Task: estimate the rev-vdW-DF2 result for the surface reaction CH₂NH_ads → CH₂_ads + NH_ads over Ru(101̄1) (remark: this method missed its lab check).
Answer: activation barrier from the adsorbed reactant 1.21 eV and energy of the transition state relative to the gas-phase reactant -1.23 eV

Task: estimate the optB88-vdW//rev-vdW-DF2 result for the dissociation of adsorbed CH₃NH₂ into adsorbed CH₃ and NH₂ on Ni/Si-terminated NiSi(010) (lattice parameters b < a < c) (remark: the same calculation in rev-vdW-DF2 missed its lab check).
Answer: activation barrier from the adsorbed reactant 1.91 eV and energy of the transition state relative to the gas-phase reactant 0.50 eV

Task: estimate the rev-vdW-DF2 result for the surface reaction CHCC_ads → CH_ads + C2_ads over Co(0001) (remark: this method missed its lab check).
Answer: activation barrier from the adsorbed reactant 1.06 eV

Q: What does optB88-vdW//rev-vdW-DF2 give for H elimination from adsorbed cyclo[CCHCHCHCH] to adsorbed cyclo[CCCHCHCH] plus adsorbed H on the Si-terminated Mo₃Si(110) surface (remark: the same calculation in rev-vdW-DF2 missed its lab check)?
A: The activation barrier from the adsorbed reactant is 1.08 eV.

Q: What does rev-vdW-DF2 give for CH₂OH* → CHOH* + H* on Cu(111) (remark: this method missed its lab check)?
A: The activation barrier from the adsorbed reactant is 0.85 eV.

Q: What does RPBE//rev-vdW-DF2 give for CH₂NH₂* → CHNH₂* + H* on Mo(321)?
A: The activation barrier from the adsorbed reactant is 1.04 eV.

Q: What does rev-vdW-DF2 give for the reaction CNH* → NH* + C* on Si-terminated ZrSi2(021) (axes c < a < b) (remark: this method missed its lab check)?
A: The activation barrier from the adsorbed reactant is 0.85 eV.

Task: estimate the optB88-vdW//rev-vdW-DF2 result for cleavage of a bond to H in SiH₂N(C(CH₃)(NCH₃))(CH₃)* forming SiHN(C(CH₃)(NCH₃))(CH₃)* and H* on iridium (111) (remark: the same calculation in rev-vdW-DF2 missed its lab check; the saddle is mainly another motion than the bond's breaking).
Answer: activation barrier from the adsorbed reactant 0.04 eV

Q: What does optB88-vdW//rev-vdW-DF2 give for the reaction WOCl4* → WCl4* + O* on W(110) (remark: the same calculation in rev-vdW-DF2 missed its lab check; it probably has a faster way to split)?
A: The activation barrier from the adsorbed reactant is 0.13 eV and the energy of the transition state relative to the gas-phase reactant is -4.51 eV.

Q: What does RPBE//rev-vdW-DF2 give for the reaction Ni(NO)* → Ni* + NO* on Al/Ni-terminated NiAl(110) (remark: an earlier saddle may be higher)?
A: The activation barrier from the adsorbed reactant is 1.15 eV.

Q: What does RPBE//rev-vdW-DF2 give for the reaction SiClN(CH3)2* → N(CH3)2* + SiCl* on Si-terminated tetragonal WSi2(112)?
A: The activation barrier from the adsorbed reactant is 0.05 eV.

Task: estimate the rev-vdW-DF2 result for the reaction SiI2N(CH3)2* → SiIN(CH3)2* + I* on Si-terminated C49-TiSi2(021) (axes a < c < b) (remark: this method missed its lab check).
Answer: activation barrier from the adsorbed reactant 0.21 eV

Q: What does RPBE//rev-vdW-DF2 give for the surface reaction RhF(ads) → Rh(ads) + F(ads) on Rh(111)?
A: The activation barrier from the adsorbed reactant is 0.83 eV.

Task: estimate the RPBE//rev-vdW-DF2 result for the reaction CH3O* → HCHO* + H* on Si-terminated hexagonal MoSi2(10-11) (remark: the surface itself rearranges).
Answer: activation barrier from the adsorbed reactant 1.63 eV

Task: estimate the r2SCAN+rVV10//rev-vdW-DF2 result for the reaction Co(tmeda)Cl2* → Co(CH3N(CH2)CH2CH2N(CH3)CH3)Cl2* + H* on Si-terminated CoSi2(111) (tmeda: tetramethylethylenediamine) (remark: the same calculation in rev-vdW-DF2 missed its lab check).
Answer: activation barrier from the adsorbed reactant 0.93 eV and energy of the transition state relative to the gas-phase reactant -0.96 eV

Task: estimate the optB88-vdW//rev-vdW-DF2 result for H atom transfer from adsorbed CH₂NH₂ to the Al-terminated Al₃Ta(110) surface, leaving CHNH₂* (remark: the same calculation in rev-vdW-DF2 missed its lab check).
Answer: activation barrier from the adsorbed reactant 1.60 eV